Simulation summary

Formula & Space group & Case & Functional & Remark & Result \\
\hline
NbMo3S6Se2 & Pm & - & optB86b-vdW & doubtful: it includes the strain energy of another functional's geometry & formation energy from the elements -0.98 eV per atom \\
SnSi$_{11}$ & R3 & +3% (0001) biaxial strain & LDA & - & volume per atom 21.7 Å³ per atom \\
La$_2$FeTiS$_6$ & Fm$\bar{3}$m & at a pressure of 3 GPa & PBEsol & - & unit-cell parameter a 9.001 Å; mass density 5.227 g/cc; mean nearest-neighbor separation 2.396 Å; min. La–1NN distance 3.183 Å; maximum first-shell bond length around lanthanum 3.183 Å; volume strain ε$_V$ -2.627 % \\
Ag5NiSn2 & Pmmn & - & PBEsol & - & volume per atom 17.2 Å³ per atom \\